When the gas-phase protolysis WOCl4 + (CH3)3CNH2 → WO((CH3)3CNH)Cl3 + HCl is calculated with transition-state theory with Eckart tunneling on ωB97M-V//ωB97X-D3(BJ) (remark: this method missed its lab check on rates), the log10 k$_{HPL}$ at 100 °C (k in cm³/molecule/s) is -19.0, the log10 k$_{HPL}$ at 200 °C (k in cm³/molecule/s) is -18.2, the log10 k$_{HPL}$ at 300 °C (k in cm³/molecule/s) is -17.7 and the log10 k$_{HPL}$ at 400 °C (k in cm³/molecule/s) is -17.3.
When the gas-phase ligand exchange MoH2Cp2 + SiH2Cl2 → MoHCp2Cl + SiH3Cl is calculated with transition-state theory with Eckart tunneling on PW6B95-D3(BJ)//ωB97X-D3(BJ) (remark: not checked against measurements), the log10 k$_{HPL}$ at 100 °C (k in cm³/molecule/s) is -31.1, the log10 k$_{HPL}$ at 200 °C (k in cm³/molecule/s) is -27.6, the log10 k$_{HPL}$ at 300 °C (k in cm³/molecule/s) is -25.3 and the log10 k$_{HPL}$ at 400 °C (k in cm³/molecule/s) is -23.6.
We ran transition-state theory with Eckart tunneling on r²SCAN-D4//ωB97X-D3(BJ) on the gas-phase ligand exchange Ir(acac)(CO)2 + Al(CH3)3 → Ir(CH3)(CO)2 + Al(acac)(CH3)2 (acac: acetylacetonate) (remark: not checked against measurements; overstated, as the saddle lies below the reactants) and found that its log10 k$_{HPL}$ at 100 °C (k in cm³/molecule/s) is -14.9, its log10 k$_{HPL}$ at 200 °C (k in cm³/molecule/s) is -14.9, its log10 k$_{HPL}$ at 300 °C (k in cm³/molecule/s) is -14.9 and its log10 k$_{HPL}$ at 400 °C (k in cm³/molecule/s) is -14.9.
When the gas-phase ligand-exchange reaction WCl$_6$ + SiH$_2$Cl$_2$ → WHCl$_5$ + SiHCl$_3$ is calculated with transition-state theory with Eckart tunneling on PBE0-D3(BJ)//ωB97X-D3(BJ) (remark: not checked against measurements), the log10 k$_{HPL}$ at 100 °C (k in cm³/molecule/s) is -27.4, the log10 k$_{HPL}$ at 200 °C (k in cm³/molecule/s) is -24.7, the log10 k$_{HPL}$ at 300 °C (k in cm³/molecule/s) is -23.0 and the log10 k$_{HPL}$ at 400 °C (k in cm³/molecule/s) is -21.7.
We ran transition-state theory with Eckart tunneling on PBE0-D3(BJ)//ωB97X-D3(BJ) on the gas-phase oxidative addition Mo(CH2CHCH2)Cp(CO) + SiH2Cl2 → MoH(CH2CHCH2)(SiHCl2)Cp(CO) (remark: the same calculation in ωB97M-V missed its lab check on rates; may be far slower at low pressure) and found that its log10 k$_{HPL}$ at 100 °C (k in cm³/molecule/s) is -15.7, its log10 k$_{HPL}$ at 200 °C (k in cm³/molecule/s) is -15.6, its log10 k$_{HPL}$ at 300 °C (k in cm³/molecule/s) is -15.6 and its log10 k$_{HPL}$ at 400 °C (k in cm³/molecule/s) is -15.6.
We ran transition-state theory with Eckart tunneling on PW6B95-D3(BJ)//ωB97X-D3(BJ) on the gas-phase reaction of W(CO)$_5$ with CH$_3$CH$_2$I giving the oxidative-addition product W(C$_2$H$_5$)I(CO)$_5$ (remark: the same calculation in ωB97M-V missed its lab check on rates; may be far slower at low pressure; backside and radical paths weren't searched) and found that its log10 k$_{HPL}$ at 100 °C (k in cm³/molecule/s) is -20.2, its log10 k$_{HPL}$ at 200 °C (k in cm³/molecule/s) is -19.1, its log10 k$_{HPL}$ at 300 °C (k in cm³/molecule/s) is -18.3 and its log10 k$_{HPL}$ at 400 °C (k in cm³/molecule/s) is -17.8.
We ran transition-state theory with Eckart tunneling on PW6B95-D3(BJ)//ωB97X-D3(BJ) on the gas-phase protolysis Si(CH3)3(N(CH3)2) + N2H4 → Si(CH3)2(N(CH3)2)(NHNH2) + CH4 (remark: the same calculation in ωB97M-V missed its lab check on rates) and found that its log10 k$_{HPL}$ at 100 °C (k in cm³/molecule/s) is -42.1, its log10 k$_{HPL}$ at 200 °C (k in cm³/molecule/s) is -36.5, its log10 k$_{HPL}$ at 300 °C (k in cm³/molecule/s) is -32.7 and its log10 k$_{HPL}$ at 400 °C (k in cm³/molecule/s) is -30.0.
When the gas-phase ligand-exchange reaction MoO$_2$Br$_2$ + Si$_2$H$_6$ → MoH(O)$_2$Br + SiH$_3$SiH$_2$Br is calculated with transition-state theory with Eckart tunneling on ωB97M-V//ωB97X-D3(BJ) (remark: not checked against measurements), the log10 k$_{HPL}$ at 100 °C (k in cm³/molecule/s) is -30.1, the log10 k$_{HPL}$ at 200 °C (k in cm³/molecule/s) is -26.8, the log10 k$_{HPL}$ at 300 °C (k in cm³/molecule/s) is -24.6 and the log10 k$_{HPL}$ at 400 °C (k in cm³/molecule/s) is -23.1.
When the homogeneous gas-phase protolytic reaction between Nb(CH$_3$)$_3$Cl$_2$ and HCl producing Nb(CH$_3$)$_2$Cl$_3$ and CH$_4$ is calculated with transition-state theory with Eckart tunneling on PBE0-D3(BJ)//ωB97X-D3(BJ) (remark: the same calculation in ωB97M-V missed its lab check on rates), the log10 k$_{HPL}$ at 100 °C (k in cm³/molecule/s) is -17.6, the log10 k$_{HPL}$ at 200 °C (k in cm³/molecule/s) is -16.7, the log10 k$_{HPL}$ at 300 °C (k in cm³/molecule/s) is -16.0 and the log10 k$_{HPL}$ at 400 °C (k in cm³/molecule/s) is -15.5.
We ran transition-state theory with Eckart tunneling on PW6B95-D3(BJ)//ωB97X-D3(BJ) on the gas-phase reaction HfCl4 + C6H5OH → Hf(OC6H5)Cl3 + HCl (second reactant: a molecular model of a phenolic hydroxyl; surface modeled: an oxidised carbon mask, or a resist) (remark: not checked against measurements) and found that its log10 k$_{HPL}$ at 100 °C (k in cm³/molecule/s) is -16.1, its log10 k$_{HPL}$ at 200 °C (k in cm³/molecule/s) is -15.7, its log10 k$_{HPL}$ at 300 °C (k in cm³/molecule/s) is -15.5 and its log10 k$_{HPL}$ at 400 °C (k in cm³/molecule/s) is -15.3.
When the oxidative addition reaction PtCl2(CO) + H2O → PtH(OH)Cl2(CO) in the gas phase is calculated with transition-state theory with Eckart tunneling on CCSD(T)//ωB97X-D3(BJ) (remark: the same calculation in ωB97M-V missed its lab check on rates; may be far slower at low pressure; the pair may be trapped as a complex; its basis overbinds saddles with such heavy atoms, so the barrier is probably too low), the log10 k$_{HPL}$ at 100 °C (k in cm³/molecule/s) is -24.9, the log10 k$_{HPL}$ at 200 °C (k in cm³/molecule/s) is -22.5, the log10 k$_{HPL}$ at 300 °C (k in cm³/molecule/s) is -20.8 and the log10 k$_{HPL}$ at 400 °C (k in cm³/molecule/s) is -19.6.
We ran transition-state theory with Eckart tunneling on PBE0-D3(BJ)//ωB97X-D3(BJ) on the gas-phase ligand-exchange reaction SnCl$_4$ + Al(C$_2$H$_5$)$_3$ → Sn(C$_2$H$_5$)Cl$_3$ + Al(C$_2$H$_5$)$_2$Cl (remark: not checked against measurements; overstated, as the saddle lies below the reactants) and found that its log10 k$_{HPL}$ at 100 °C (k in cm³/molecule/s) is -14.0, its log10 k$_{HPL}$ at 200 °C (k in cm³/molecule/s) is -14.3, its log10 k$_{HPL}$ at 300 °C (k in cm³/molecule/s) is -14.5 and its log10 k$_{HPL}$ at 400 °C (k in cm³/molecule/s) is -14.6.